At the r²SCAN+rVV10 level, Al0.83Sc0.17N:Lu (4.17 cat%), layered hexagonal structure with the layers fixed flat (fully relaxed, single Al38Sc8Lu2N48 SQS) shows a mean Bader charge of Al of 2.51 e, a mean Bader charge of Lu of 1.92 e, a mean Bader charge of Sc of 1.88 e and a mean Bader charge of N of -2.38 e.
At the RPBE at r²SCAN's lattice level, a hydrogen interstitial next to a zirconium dopant on a silicon site in alpha-quartz silica [P3_221] (charge +1, C1 symmetry, local vibrational mode: the only one, mainly a stretch of O-H) (remark: rough, as the stretch pulls hard on its neighbours) shows a harmonic wavenumber of 3252 cm-1.
According to r²SCAN on r²SCAN+rVV10 geometries, a C atom (in CH3; bonded to 3 H, and to Al of the surface) of reacted GaMe3 (split into C2H6Ga (on F) and CH3 (on Al)) on amorphous Al2O3 surface at a coverage of 7.2 F atoms per nm² (surface coverage 0.90 nm⁻²) (remark: one small patch, and a learned potential made the glass; the surface is metastable, as it has a lower form; other products may be lower) has a Bader charge of C (ground state) of -0.67 e, a Bader charge of C (with the core hole, counting its charge) of -1.34 e and an adsorbate's gain of Bader electrons with the core hole (which overstates the charge transfer) of 0.16.
At the PBE0-D3(BJ)//ωB97X-D3(BJ) level, the gas-phase dissociative electron attachment e⁻ + TiCl3(StBu) → TiCl2(StBu) + Cl⁻ (remark: not checked against measurements) shows a thermochemical threshold energy at 0 K of 0.37 eV.
According to PBEsol, the 180° domain wall on (010) in polar orthorhombic (Pca21) HfO2 (with polar layers in register and the tetragonal pattern intact, strained +1% biaxially in the plane normal to the polar axis) (remark: not checked against measurements) has a wall energy of 348.9 mJ/m², a barrier for the whole wall to move one step (with oxygen staying in its cation tetrahedron) of 87.4 mJ/m² and a change in polarization across the wall (with oxygen staying in its cation tetrahedron) of 102.0 μC/cm².
According to ωB97M-V//ωB97X-D3(BJ), dissociative electron attachment to gas-phase Al(OAc)2 forming OAc⁻ and Al(OAc) (remark: not checked against measurements) has a thermochemical threshold energy at 0 K of 0.49 eV.
According to PBEsol + defect scattering theory, a zirconium dopant on a silicon site in cobalt monosilicide [P2_13] (remark: not checked against measurements; only the initial slope, as a whole at.% may add far less) has a residual resistivity in the dilute limit of 164 μΩ cm per at.%.
At the r²SCAN with spin–orbit coupling level, MgPt5As [P4/mmm] (relaxed using the r2SCAN functional) shows a ballistic conductance per area (across the (001) plane) of 0.378 ×10¹⁵ S/m², a ballistic conductance per area (across the (100) plane) of 0.423 ×10¹⁵ S/m², a ballistic conductance per area (across the (110) plane) of 0.437 ×10¹⁵ S/m², a ballistic conductance per area (across the (101) plane) of 0.425 ×10¹⁵ S/m² and a ballistic conductance per area (across the (111) plane) of 0.435 ×10¹⁵ S/m².
According to HSE06 on r²SCAN geometries, an In atom (bonded to 5 O; 2.22 Å from the defect) at an O vacancy (charge +2; the missing O was bonded to 1 In and 3 Zn; nearest metals Zn at 2.0 Å, In at 2.2 Å, Zn at 2.4 Å, Zn at 2.7 Å and Zn at 3.3 Å) in amorphous InGaZnO4 (a-InGaZnO4) (remark: such values missed their lab check, which had only other elements; a learned potential made the glass; includes a lasting rearrangement of the glass) has a quadrupole coupling C_Q of ¹¹⁵In of 321 MHz.
At the rev-vdW-DF2 level, the step in which adsorbed CH3C(O)CHCCH2 and adsorbed O react to give adsorbed CH3C(O)CHCCH and adsorbed OH on Mo(321) shows a C-H distance in the transition state (breaking bond) of 1.49 Å, a H-O distance in the transition state (forming bond) of 1.27 Å, a magnitude of the transition state's imaginary frequency (rigid slab) of 1461 cm-1, a net Bader charge on the adsorbate in the transition state of -2.46 e and a zero-point correction to the forward barrier of -0.11 eV.
According to PBEsol on r²SCAN geometries, zirconium vacancy diffusion in zirconium diboride [P6/mmm] (diffusion of a constituent element) (remark: not checked against measurements; activation energies built on it missed their lab check) has a migration barrier (within the (001) plane) of 6.25 eV and a upper bound on the migration barrier (in all three dimensions) of 8.47 eV.
At the r²SCAN+rVV10 on rescaled rev-vdW-DF2 geometries level, Hf-doped Ir(100) (one substitutional dopant, site 1.8 Å below the surface) (remark: the same calculation in rev-vdW-DF2 missed its lab check on pure metals; the real surface reconstructs, unlike this one) shows a substitution energy (Hf taken from solid Hf, Ir returned to solid Ir) of -2.92 eV and a segregation energy (from the like site 3.8 Å deep, negative if this site is favored) of -0.49 eV.
At the r²SCAN+rVV10 level, C2H6 on Ru(0001) with every fcc hollow filled by H (adsorbed as the whole molecule, 0.99 per square nanometre) shows a net Bader charge on the adsorbate of -0.01 e and a work function change on adsorption of -0.07 eV.
At the r²SCAN level, an O atom (bonded to 3 In; to 3 In and 1 Zn without the defect; 2.11 Å from the defect) at an O vacancy holding one H (charge -1; as H on metal; the missing O was bonded to 2 In, 1 Ga and 1 Zn; nearest metals Zn at 1.9 Å, Ga at 2.0 Å, In at 2.1 Å, In at 2.4 Å and Ga at 3.4 Å) in amorphous In-Ga-Zn-O (In:Ga:Zn = 3:1:2) (remark: such values missed their lab check; a learned potential made the glass; it may ionize in a larger cell; metals trap two of the electrons, and in HSE06 such forms are almost never as stable as charge +1) shows a quadrupole coupling C_Q of ¹⁷O of 3.07 MHz and a field-gradient asymmetry η of 0.71.
At the TASK on r²SCAN+rVV10 geometries level, a polar orthorhombic Hf0.5Zr0.5O2(111) thin film (space group Pca2_1) with iridium (111) top and bottom electrodes shorted together (monodomain ordered-alloy ferroelectric 6 cation layers thick, fcc Ir constrained to its in-plane lattice, abrupt interfaces, polarization with respect to Fm-3m fluorite) (remark: not checked against measurements) shows an out-of-plane electric field in the film (negative if it opposes the polarization) of 1.0 MV/cm.
At the LDA level, polar orthorhombic (Pca21) ZrO2 with Se on 6.25% of the anion sites (fully relaxed Zr32O60Se4 supercell, single-domain, x_1 along the long axis and x_3 along P, with P referenced to fluorite) (remark: not checked against measurements) shows an elastic constant C44 of 54 GPa, an elastic constant C55 of 80 GPa and an elastic constant C66 of 106 GPa.
At the CCSD(T)//ωB97X-D3(BJ) level, gaseous Nb(NtBu) (name: (tert-butylimido)niobium) (remark: not checked against measurements) shows a vertical ionization energy of 6.46 eV and an adiabatic ionization energy of 6.47 eV.
According to ωB97M-V//ωB97X-D3(BJ), gaseous WH5⁻ (anion of: tungsten pentahydride) has a ground-state spin multiplicity of 3.
At the HSE06 on r²SCAN+rVV10 geometries level, the antipolar Pbca phase of Hf0.5Zr0.5O2 with 18.8% Ce substitution on the cation sublattice (fully relaxed, single Hf13Zr13Ce6O64 SQS) (remark: not checked against measurements) shows a highest filled level relative to the polar Pca21 phase's (aligned at the anions) of -0.09 eV and a lowest empty level relative to the polar Pca21 phase's (aligned at the anions) of 0.01 eV.
According to r²SCAN + T-matrix and Boltzmann transport, a magnesium dopant on an indium site in cubic indium(III) oxide (indium site of C2 point symmetry, charge q = +1, scattering from mobile carriers omitted, [defect] = 1 × 10²⁶ m⁻³) (remark: this method missed its lab check on dopants that give free carriers) has a lattice thermal conductivity at 300 K (with only the defect's mass change) of 12.9 W/(m K).
According to PBEsol, wurtzite Al0.75Sc0.25N:Zr with 12.5% cation-site substitution and 4.17% of cation sites vacant for charge compensation (zero stress, single Al28Sc12Zr6N48 SQS, lowest-energy unconstrained switching path found, 48 f.u. reversed) (remark: not checked against measurements) has a switching barrier of 28.9 meV per formula unit.
According to r²SCAN+rVV10//rev-vdW-DF2, AlH(CH3)(ads) → Al(CH3)(ads) + H(ads) on Al-terminated RuAl(100) (remark: the same calculation in rev-vdW-DF2 missed its lab check) has an activation barrier from the adsorbed reactant of 1.24 eV.
At the non-spin-polarized r²SCAN+rVV10//rev-vdW-DF2 level, the reaction N2* → 2 N* on Al3Ti(110) (remark: the same calculation in rev-vdW-DF2 missed its lab check; these minima needn't be the lowest) shows a forward barrier from the local minimum just before the transition state of 0.322 eV and a reverse barrier from the local minimum just after the transition state of 2.326 eV.
At the r²SCAN level, 2D GeS (monolayer, SnS prototype) (at -4% biaxial strain, in a form with the polar displacement turned along the zigzag axis, on the polar form's lattice) (remark: not checked against measurements; the gap closes away from the polar form, so it's sensitive to the k-mesh) shows an energy relative to the polar form of 804.48 meV per 4-atom cell.
At the ωB97M-V//ωB97X-D3(BJ) level, gaseous AlCl(OEt) (name: chloro(ethoxo)aluminium) (remark: not checked against measurements) shows a vertical ionization energy of 8.41 eV, an adiabatic ionization energy of 7.06 eV, a vertical electron affinity of 1.53 eV, an adiabatic electron affinity of 2.08 eV and an anion vertical detachment energy of 2.54 eV.
According to r²SCAN, an O atom (bonded to 3 Ga; 3.12 Å from the defect) at an O vacancy (charge +2; the missing O was bonded to 3 Ga; nearest metals Ga at 2.4 Å, Ga at 2.4 Å, Ga at 3.0 Å, Ga at 3.2 Å and Ga at 3.5 Å) in amorphous Ga2O3 (a-Ga2O3) (remark: such values missed their lab check; a learned potential made the glass; includes a lasting rearrangement of the glass) has a quadrupole coupling C_Q of ¹⁷O of 3.63 MHz and a field-gradient asymmetry η of 0.58.
At the r²SCAN+rVV10 level, the reaction 1/2 Cl2(g) → Cl(surface) on AlN(10-10) surface carrying 4.3 adsorbed chlorine atoms per nm², with no adsorbates beforehand (0.93 nm² supercell) (remark: not checked against measurements; a rebuilt layer, which a real surface needn't reach) shows a mean reaction energy (from zero up to this coverage) of -2.12 eV and a mean reaction energy (from 2.2 per nm² up to this coverage) of -2.37 eV.
At the r²SCAN+rVV10 level, the reaction CH3* + H* → CH4(g) (recombinative desorption) at two neighbouring top atoms (Ga-CH3 and Ga-H) on H-precovered GaN(0001), reaction site excepted (0.75 ML H coverage, 1.05 nm² surface cell) shows a C-H distance at the transition state (a bond that the reaction forms) of 1.35 Å, a Ga-C distance at the transition state (a bond that the reaction breaks) of 2.19 Å, a Ga-H distance at the transition state (a bond that the reaction breaks) of 1.97 Å and a lower bound on the transition state's imaginary frequency of 1059 cm-1.
According to r²SCAN, O vacancy with added H near the amorphous Al2O3/amorphous InGa3Zn2O8 interface (2.0 angstroms inside the Al2O3 (amorphous) from interface 1) (remark: one site in one model; one charge is only metastable; the passivant doesn't stay bonded at the defect; includes a wider rearrangement of the stack; an unsure charge correction; the same calculation in HSE06 missed its lab check) has a transition level above valence band of amorphous InGa3Zn2O8 (+3/+1) of 2.42 eV.
At the RPBE//rev-vdW-DF2 level, the reaction CH2C(CH)O* → CH2CO* + CH* on Ni(111) (remark: not checked against measurements) shows a reaction energy (each species adsorbed separately) of -0.27 eV.
According to HSE06 band edges on the r²SCAN+rVV10 line-up, an MFM capacitor at 0 V (ferroelectric: tetragonal P4mm PbTiO3 (001), both electrodes: Pd (001)) (17 cation planes thick, ending in TiO2, fcc Pd strained to fit the film, abrupt single-domain model) (remark: this method missed its lab check; carriers spilled into the film in r2SCAN+rVV10, so barriers and fields reflect a pinned band edge, not the interface) has an electron barrier (interface that the polarization points away from) of 1.52 eV, an electron barrier (interface that the polarization points toward) of 0.44 eV, a hole barrier (interface that the polarization points away from) of 1.37 eV and a hole barrier (interface that the polarization points toward) of 2.46 eV.
At the PBEsol (partly with r²SCAN force constants) + T-matrix and Boltzmann transport level, interstitial N in 3C-SiC [F-43m] (neutral, 1 unpaired electron, 1e20 defects/cm³) (remark: the same calculation in r2SCAN missed its lab check; leaves out scattering by the defect's spin or reorientation; may not be converged in the phonon mesh; from a small supercell, whose images affect the defect strongly; rough, as its distortion may be an artifact of one k-point) shows a lattice thermal conductivity at 300 K (free paths limited by boundaries to 20 nm) of 29.7 W/(m K), a lattice thermal conductivity at 300 K (free paths limited by boundaries to 100 nm) of 63.6 W/(m K) and a lattice thermal conductivity at 300 K (free paths limited by boundaries to 1000 nm) of 101 W/(m K).